First-principles data

At the DFT (r2SCAN) level, an O atom (bonded to 2 Ga and 1 Zn; 3.78 Å from the defect) at interstitial H (charge -1; as a hydroxyl; nearest metals Zn at 2.3 Å, In at 2.4 Å, Zn at 2.4 Å, Zn at 2.5 Å and Zn at 2.8 Å) in amorphous InGaZnO4 (remark: not checked against measurements; a learned potential made the glass; it may ionize in a larger cell; metals trap two of the electrons, and in HSE06 such forms are almost never as stable as charge +1; includes a lasting rearrangement of the glass; without the cell's charged background, about 0.2 eV higher per unit of positive charge; with the core hole its sign may differ) shows an O 1s XPS binding energy shift (initial-state approximation) referenced to the mean of all O sites in the defect-free film of 0.87 eV and an O 1s binding energy shift in the initial-state approximation, relative to the same atom without the defect of 0.18 eV.
According to DFT (r2SCAN), an O atom (bonded to 1 Ga and 3 Zn; 3.35 Å from the defect) at an O vacancy holding one H (charge +1; as H on metal; the missing O was bonded to 1 In and 2 Zn; nearest metals Zn at 1.8 Å, In at 2.0 Å, Zn at 2.8 Å, Zn at 2.9 Å and Zn at 3.0 Å) in a-InGaZnO (In:Ga:Zn = 1:1:2) (remark: not checked against measurements; a learned potential made the glass; without the cell's charged background, about 0.2 eV higher per unit of positive charge; with the core hole its sign may differ) has an O 1s XPS binding energy shift (initial-state approximation) referenced to the mean of all O sites in the defect-free film of 0.43 eV and an O 1s binding energy shift in the initial-state approximation, relative to the same atom without the defect of -0.01 eV.
At the DFT (r2SCAN) level, an O atom (bonded to 2 In, 1 Ga and 1 Zn; to 1 In, 2 Ga and 1 Zn without the defect; 1.42 Å from the defect) at an O vacancy (charge +2; the missing O was bonded to 2 In, 1 Ga and 1 Zn; nearest metals In at 1.9 Å, Zn at 2.0 Å, Ga at 2.4 Å, In at 2.6 Å and Zn at 3.2 Å) in amorphous In-Ga-Zn oxide (In:Ga:Zn = 1:1:4) (remark: not checked against measurements; a learned potential made the glass; without the cell's charged background, about 0.2 eV higher per unit of positive charge; with the core hole its sign may differ) shows an O 1s XPS binding energy shift (initial-state approximation) referenced to the mean of all O sites in the defect-free film of 0.30 eV and an O 1s binding energy shift in the initial-state approximation, relative to the same atom without the defect of 0.04 eV.
At the DFT (r2SCAN) level, an O atom (bonded to 1 In, 1 Ga and 1 Zn; 2.85 Å from the defect) at an O vacancy holding two H (charge 0; as two H on metals; the missing O was bonded to 2 Ga and 1 Zn; nearest metals Ga at 1.7 Å, Zn at 2.0 Å, Ga at 2.0 Å, Ga at 3.1 Å and In at 3.4 Å) in a-InGaZnO (In:Ga:Zn = 1:3:2) (remark: not checked against measurements; a learned potential made the glass; with the core hole its sign may differ) shows an O 1s XPS binding energy shift (initial-state approximation) referenced to the mean of all O sites in the defect-free film of -0.05 eV and an O 1s binding energy shift in the initial-state approximation, relative to the same atom without the defect of 0.01 eV.